DFT results

[PBEsol on rescaled r²SCAN geometries] orthorhombic titanium disilicide in Cmcm, no. 63, interstitial B (B_{i}) diffusion, pathway passes through substitutional B on the Si site, with the Si atom kicked out (remark: not checked against measurements; one hop wasn't confirmed by a DFT saddle, so a barrier may be higher; reaching this path from the most stable site may cost more): classical (010) in-plane migration barrier (no ZPE) = 1.47 eV, E_m in the (010) plane (incl. r2SCAN ZPE) = 1.43 eV
[PBEsol on rescaled r²SCAN geometries] cubic copper in Fm-3m, no. 225, (100) cleavage with Ru replacing Cu atoms at the fracture plane, 3.92 Ru atoms/nm² (1 per 4 primitive surface cells), charge-neutral supercell, cleaved between atomic layers 1.79 Å apart (remark: the same calculation in r2SCAN missed its lab check; may be of another magnetic state): change in relaxed work of separation per Ru atom (bulk-to-surface segregation energy, negative if embrittling) = 0.69 eV, change in relaxed work of separation ΔW_sep/W_sep,0 relative to the pure crystal = 11.9 %